DFT results

formula & symmetry & system & functional & ⁶⁹Ga nuclear quadrupole coupling eQV_zz/h [MHz] & η$_{Q}$ & spin density integrated over the atom's Voronoi cell [electrons] & s-orbital spin population in the atom's PAW sphere [electrons] & site-projected net spin of p character (PAW sphere) [electrons] & N$_{d}$↑ − N$_{d}$↓ in the atom's PAW sphere [electrons] \\
\hline
wurtzite GaN & P63mc & Ge on Ga's site next to a vacancy of Ga, charge -1, spin 1/2, about Cs symmetry, nucleus: Ga with 4 N at 1.92 to 1.98 Å, 1.92 Å from the atom with the most spin, mean of 2 alike & HSE06 hybrid DFT & 16.7 & 0.14 & -0.006 & -0.006 & -0.012 & 0.008 \\